We ran r2SCAN+rVV10 on Au3F8 (P21/c, #14) and found that its isochoric specific heat at 298 K is 0.311 J/(g K).
When Ca3B2N4 (Pnnm) is calculated with r2SCAN meta-GGA, the isochoric specific heat at 298 K is 0.815 J/(g K).
We ran r2SCAN meta-GGA on NaNdS2 (R-3m, #166) and found that its isochoric specific heat at 298 K is 0.405 J/(g K).
We ran r2SCAN meta-GGA on Na2BeB2O5 (C2/c) and found that its isochoric specific heat at 298 K is 0.970 J/(g K).
When BaCo(SO4)2 (P-1, #2) is calculated with r2SCAN+U, the isochoric specific heat at 298 K is 0.512 J/(g K).
When Bi2SiO5 (C2/c, #15) is calculated with r2SCAN meta-GGA, the isochoric specific heat at 298 K is 0.290 J/(g K).
We ran r2SCAN meta-GGA on La2Hf2O5S2 (I4/mmm, #139) and found that its isochoric specific heat at 298 K is 0.295 J/(g K).
We ran r2SCAN meta-GGA on Al4GeS7 (Pmn21, #31) and found that its isochoric specific heat at 298 K is 0.629 J/(g K).
When ordered In0.25Ga1.75O3 (P-1, #2) is calculated with r2SCAN meta-GGA, the isochoric specific heat at 298 K is 0.464 J/(g K).
When MgV2O4 (I41/a) is calculated with r2SCAN+U, the isochoric specific heat at 298 K is 0.671 J/(g K).
We ran r2SCAN meta-GGA on SrMgGe (Pnma, #62) and found that its isochoric specific heat at 298 K is 0.386 J/(g K).
When Cs2AgCl3 (Pnma, #62) is calculated with r2SCAN+rVV10, the isochoric specific heat at 298 K is 0.304 J/(g K).
We ran r2SCAN+rVV10 on RhBr3 (C2/m, #12) and found that its isochoric specific heat at 298 K is 0.276 J/(g K).
When In2S3 (Cmc21, #36) is calculated with r2SCAN+rVV10, the isochoric specific heat at 298 K is 0.350 J/(g K).
We ran r2SCAN meta-GGA on Ba(NH3)(BH4)2 (Pnma, #62) and found that its isochoric specific heat at 298 K is 0.887 J/(g K).
When monoclinic CuNb2O6 (P21/c, #14) is calculated with r2SCAN meta-GGA, the isochoric specific heat at 298 K is 0.489 J/(g K).
When Ba3Si6O9N4 (P3) is calculated with r2SCAN meta-GGA, the isochoric specific heat at 298 K is 0.456 J/(g K).
We ran r2SCAN+rVV10 on AgScP2S6 (P-31c) and found that its isochoric specific heat at 298 K is 0.523 J/(g K).
We ran r2SCAN meta-GGA on BiCdS2Br (C2/m) and found that its isochoric specific heat at 298 K is 0.255 J/(g K).
We ran r2SCAN meta-GGA on rhombohedral ScF3 (R-3c, #167) and found that its isochoric specific heat at 298 K is 0.819 J/(g K).
We ran r2SCAN meta-GGA on CuRhF6 (R-3, #148) and found that its isochoric specific heat at 298 K is 0.580 J/(g K).
We ran r2SCAN meta-GGA on rhombohedral CaUO4 and found that its isochoric specific heat at 298 K is 0.344 J/(g K).
When α-Hf2O(PO4)2 (C2/m) is calculated with r2SCAN meta-GGA, the isochoric specific heat at 298 K is 0.380 J/(g K).
When KZn2(BO3)Cl2 (R32, #155) is calculated with r2SCAN meta-GGA, the isochoric specific heat at 298 K is 0.578 J/(g K).